## α-molybdenum ditelluride, interstitial chlorine
HSE06 results
distance from the Cl atom to its nearest neighbour, Te (charge +1): 2.31 Å
distance from the Cl atom to its nearest neighbour, Te (charge -1): 2.90 Å

## α-tellurium dioxide, chlorine substitutional on oxygen
HSE06 results
distance from the Cl atom to its nearest neighbour, Te (charge +1): 2.47 Å
displacement of the Cl atom from the lattice site (charge +1): 0.29 Å
distance from the Cl atom to its nearest neighbour, Te (charge -1): 2.56 Å
displacement of the Cl atom from the lattice site (charge -1): 0.35 Å